formula	symmetry	system	method	remark	A_iso(²⁹Si) [MHz]	axial spin-dipolar term b of the ²⁹Si A-tensor (A∥ = a_iso + 2b) [MHz]
diamond cubic Si	-	zinc–vacancy pair, charge -1, spin 1/2, about Cs symmetry, nucleus: Si with 3 Si at 2.36 to 2.40 Å and 1 Zn at 2.72 Å, 4.13 Å from the atom with the most spin, mean of 2 alike	DD-PBE0 on HSE06 geometries	rough, as it's sensitive to the k-mesh; the isotropic part lacks core polarization	-53.1	-4.63
4H-SiC	-	zinc on the silicon site, 4H polytype, charge -1, spin 1/2, on the hexagonal site of Si, about Cs symmetry, nucleus: Si with 4 C at 1.85 to 1.89 Å, 1.85 Å from the atom with the most spin	PBEsol on HSE06 geometries	a mean over unlike nuclei or directions; the isotropic part lacks core polarization	14.5	-0.13
β-Si3N4	No. 176	antimony on the nitrogen site, charge -3, spin 1/2, on the N site with 3 Si at a mean 1.74 Å, about C1 symmetry, nucleus: Si with 3 N at 1.78 to 1.84 Å and 1 Sb at 2.49 Å, 2.49 Å from the atom with the most spin	r2SCAN on HSE06 geometries	this charge is never the stable one; the isotropic part lacks core polarization	-91.2	-14.7
low quartz (SiO2)	-	gold on the silicon site, charge 0, spin 1/2, about C1 symmetry, nucleus: Si with 4 O at 1.60 to 1.65 Å, 1.65 Å from the atom with the most spin	r2SCAN on HSE06 geometries	the isotropic part lacks core polarization	14.4	-0.35
zincblende SiGe	-	boron on the germanium site paired with the silicon vacancy, an ordered alloy, charge -1, spin 1, about C3v symmetry, nucleus: Si with 4 Ge at 2.40 to 2.41 Å, 6.17 Å from the atom with the most spin, mean of 3 alike	DD-PBE0 on HSE06 geometries	the ground state is unsure; the isotropic part lacks core polarization	-5.24	-0.69